Computed values

formula & space group & functional & heat of formation [eV atom⁻¹] & measured \\
\hline
Pb3Hf2O10 & Pbcn & r2SCAN meta-GGA & -2.08 & - \\
Re7NiSi8 & R3 & r2SCAN meta-GGA & -0.30 & - \\
LuInS2 & R-3m & r2SCAN+rVV10 & -1.58 & - \\
CsCl-type RbBr & Pm-3m & DFT (PBEsol) & -1.72 & RbBr (Fm-3m): formation enthalpy = -389 kJ/mol (298 K) \\
Ba2O & P4/nmm & r2SCAN+rVV10 & -1.83 & - \\
Ba3SrAg8Si4S16 & P-42m & r2SCAN+rVV10 & -1.06 & - \\
Ta36SnSi17C18 & P-6m2 & DFT (PBEsol) & -0.59 & - \\
CaBe2(NH3)2F6 & P-3 & r2SCAN+rVV10 & -2.21 & - \\
La2IrO6 & P21/c & r2SCAN meta-GGA & -2.48 & - \\
RbBiSiO5 & Pna21 & r2SCAN meta-GGA & -1.96 & - \\
Ag7Ga6Te13 & C2221 & r2SCAN meta-GGA & -0.31 & - \\
K4Mg2SiAs4 & I-42m & r2SCAN+rVV10 & -0.68 & - \\
Fe3Sb & Pm-3n & r2SCAN meta-GGA & 0.11 & - \\
chalcopyrite AuInTe2 & - & r2SCAN+rVV10 & -0.25 & - \\
Ba(O2)2 & R-3m & r2SCAN+rVV10 & -1.31 & - \\
Cd6Zr7Tc(BO3)14 & R-3 & r2SCAN meta-GGA & -2.67 & - \\
BiHf23O48 & Imm2 & r2SCAN meta-GGA & -3.63 & - \\
Nd6ScMg22 & R3m & r2SCAN meta-GGA & -0.08 & - \\
spinel Mg2GeO4 & - & HSE06 hybrid DFT & -2.42 & - \\
Zr2SiAsSe2 & Pmmm & r2SCAN meta-GGA & -1.06 & - \\
NaAlSi2N4 & Pc & r2SCAN+rVV10 & -1.27 & - \\
GeIr2O6 & P-421m & r2SCAN meta-GGA & -1.23 & - \\
Be2SiC2 & P42/nmc & r2SCAN meta-GGA & -0.10 & - \\
Ag15ZnSiP15N32 & I-4 & r2SCANh & -0.23 & - \\
TaIr7 & P-6m2 & r2SCAN meta-GGA & -0.31 & - \\
TiMo7N12 & Cm & DFT (PBEsol) & -0.62 & - \\
SrLa8Zr7N16 & P-1 & r2SCAN meta-GGA & -1.67 & - \\
Ta5NbIr4Pt2Al4Sb2 & Amm2 & r2SCAN meta-GGA & -0.51 & - \\
Ta2NbRu & Fm-3m & r2SCAN meta-GGA & -0.29 & - \\
orthorhombic Ag2SO4 & Fddd & r2SCAN meta-GGA & -0.99 & formation enthalpy = -715 kJ/mol (orthorhombic, 298 K) \\
Ruddlesden–Popper NaLaTiO4 & - & r2SCAN meta-GGA & -3.24 & - \\
Hf5Pb2B8 & C2/m & r2SCAN meta-GGA & -0.83 & - \\